Calculated properties

Compound, Case, Functional, Remark, "Segregation energy at the most favorable site relative to the corresponding bulk TiSi2 site, negative if segregating [eV]"
Mg substituting for Ti at the (113) twin boundary in C54 TiSi2, "1.4 solute atoms per nm², with a the shortest axis and c the longest", PBEsol, not checked against measurements, -1.33